Simulation summary

| Compound | System | Method | Remark | Principal value of A(⁶⁹Ga) closest to zero [MHz] | Intermediate-magnitude principal value of the ⁶⁹Ga hyperfine tensor [MHz] | Gallium-69 hyperfine parameter along the principal axis of strongest coupling [MHz] |
|---|---|---|---|---|---|---|
| gallium nitride GaN | Al_Ga–Cd_Ga complex, charge 0, spin 1/2, about Cs symmetry, nucleus: Ga with 4 N at 1.92 to 1.96 Å, 5.16 Å from the atom with the most spin, mean of 2 alike | HSE | the isotropic part lacks core polarization | -8.40 | -14.3 | -15.5 |
| monoclinic Ga2O3 | Li_Ga–Si_Ga complex, charge 0, spin 1/2, on the Ga site with 4 O at a mean 1.84 Å and the Ga site with 4 O at a mean 1.84 Å, about C1 symmetry, nucleus: Ga with 6 O at 1.93 to 2.08 Å, 2.01 Å from the atom with the most spin | HSE | the isotropic part lacks core polarization | -57.4 | -58.2 | -59.4 |
| gallium phosphide GaP | point defect Ga_P, charge -1, spin 1/2, about Cs symmetry, nucleus: Ga with 1 Ga at 2.36 Å and 3 P at 2.36 to 2.40 Å, 2.36 Å from the atom with the most spin, mean of 2 alike | HSE | the isotropic part lacks core polarization | 55.9 | 59.9 | 89.4 |
| gallium arsenide GaAs | Ga_As–Ga_As complex, charge +1, spin 1/2, about Cs symmetry, nucleus: Ga with 4 Ga at 2.56 to 2.91 Å, part of the defect and with the most spin | HSE | the ground state is unsure; the isotropic part lacks core polarization | -21.4 | -256 | -274 |